DFT results

[DFT-r2SCAN] HfVO₄ [P2₁/c]: mean atomic volume = 10.6 Å³ per atom
[DFT-r2SCAN] Ca₃MnGa₃Ge₂ [P6̄2m], (101̄0)-oriented surface, thickness t = 6.0 Å: mean nearest-neighbour distance = 2.777 Å, z_max − z_min of the slab's atomic positions = 5.280 Å, smallest interatomic separation = 2.620 Å
[PBEsol+D3(BJ)] AlPSiS [P3m1], ultrathin sheet, 3-layer slab (remark: doubtful): ionization energy = 5.96 eV
[v2-sregTM] AuBiOS [Cmme], N-for-O substitution, with 25% nitrogen: near-Fermi-level density of states (DOS, window half-width ≈ 0.4 eV) = 0.217 states/eV per atom